r2SCAN gives Zr3Ru [#71] a L* of 80, an a* value of 0.00, a b* value of 3 and a colour coordinate C* (CIELAB) of 3.

r²SCAN+rVV10 predicts that Sn3Sb4 [#166] has a L* of 94, an a* value of 0.00, a b* value of 0.00 and a colour coordinate C* (CIELAB) of 0.00.